Task: estimate the vdW-DF2 result for RaSe3Sr2 (P-3m1).
Answer: volume 36 Å³/atom

Task: estimate the WC result for Cs2AuCl (R3m).
Answer: volume 43 Å³/atom

Task: estimate the BEEF-vdW result for La4Pt2Cu5Ag (Fmm2).
Answer: volume 23 Å³/atom

Q: What does r²SCAN give for CdS2Sn (C2/m)?
A: The volume is 22 Å³/atom.

Q: What does OFR2 give for C5Mo2W2Zr (P3m1)?
A: The volume is 11 Å³/atom.

Task: estimate the HSE06+D3(BJ) result for Mo3S6Te2Ti (P3m1).
Answer: volume 18 Å³/atom

Q: What does GGA-PBEsol give for ZrTi3C4 (Pmmm)?
A: The volume is 11 Å³/atom.

Q: What does EAM (force field) give for Ni3PtTa6 (Amm2)?
A: The volume is 16 Å³/atom.